Simulation summary

We ran r²SCAN on PdCuAuZn (space group F-43m) and found that its lightness in the CIE L*a*b* color space is 83, its colour parameter a* is 1, its b* is 13 and its CIELAB chroma C* is 13.
When YbHf2H7 (ytterbium hafnium hydride) (space group No. 107) is calculated with r²SCAN, the lightness in the CIE L*a*b* color space is 70, the colour parameter a* is 1, the b* is 4 and the CIELAB chroma C* is 4.
When RhAl5 intermetallic (space group No. 140) is calculated with r²SCAN, the lightness in the CIE L*a*b* color space is 80, the colour parameter a* is -1, the b* is 2 and the CIELAB chroma C* is 2.
We ran r²SCAN on SrPd2Al9 (space group I41/amd) and found that its lightness in the CIE L*a*b* color space is 86, its colour parameter a* is 0.00, its b* is 1 and its CIELAB chroma C* is 1.
We ran r²SCAN on Mn2FeIr intermetallic (space group No. 119) and found that its lightness in the CIE L*a*b* color space is 80, its colour parameter a* is -2, its b* is 2 and its CIELAB chroma C* is 3.
When Ti6As2O (space group No. 12) is calculated with r²SCAN, the lightness in the CIE L*a*b* color space is 79, the colour parameter a* is 0.00, the b* is 5 and the CIELAB chroma C* is 5.
When Mo2AsP3 (space group No. 8) is calculated with r²SCAN, the lightness in the CIE L*a*b* color space is 75, the colour parameter a* is 0.00, the b* is 0.00 and the CIELAB chroma C* is 0.00.
When HfNb3B4 (hafnium niobium boride) (space group No. 25) is calculated with r²SCAN, the lightness in the CIE L*a*b* color space is 75, the colour parameter a* is 2, the b* is 3 and the CIELAB chroma C* is 3.
When Ca2Mg3Ag intermetallic (space group No. 194) is calculated with r²SCAN, the lightness in the CIE L*a*b* color space is 92, the colour parameter a* is -3, the b* is 11 and the CIELAB chroma C* is 11.
We ran r²SCAN on Ca5In4Ge (space group P4/mmm) and found that its lightness in the CIE L*a*b* color space is 82, its colour parameter a* is 6, its b* is 9 and its CIELAB chroma C* is 10.
We ran r²SCAN on Sr2Pd4Sn3Bi (space group P-4m2) and found that its lightness in the CIE L*a*b* color space is 81, its colour parameter a* is 1, its b* is 23 and its CIELAB chroma C* is 23.
When SrRuZnP (strontium ruthenium zinc phosphide) (space group No. 129) is calculated with r²SCAN, the lightness in the CIE L*a*b* color space is 76, the colour parameter a* is -3, the b* is 11 and the CIELAB chroma C* is 11.
When SrPd8Cu4 intermetallic (space group No. 139) is calculated with r²SCAN, the lightness in the CIE L*a*b* color space is 79, the colour parameter a* is 1, the b* is 4 and the CIELAB chroma C* is 4.
When Ti2In (space group I4/mmm) is calculated with r²SCAN, the lightness in the CIE L*a*b* color space is 76, the colour parameter a* is 1, the b* is 1 and the CIELAB chroma C* is 1.
We ran r²SCAN on SrBiC2O6 (space group No. 15) and found that its lightness in the CIE L*a*b* color space is 67, its colour parameter a* is -11, its b* is 37 and its CIELAB chroma C* is 39.
We ran r²SCAN on Sr2AuGa3Al4 (space group P-4m2) and found that its lightness in the CIE L*a*b* color space is 80, its colour parameter a* is 0.00, its b* is -2 and its CIELAB chroma C* is 2.